Computed values

Si diffusion along the (11-22)[1-100] symmetric tilt grain boundary in hcp Ru
functional: r²SCAN
remark: this method missed its lab check
Si_Ru–V_Ru pair migration barrier along [1-100]: 1.75 eV
Si_Ru–V_Ru pair migration barrier along [11-2-3]: 1.54 eV
migration energy of the Si interstitial or interstitialcy along [1-100]: 3.13 eV
migration energy of the Si interstitial or interstitialcy along [11-2-3]: 2.80 eV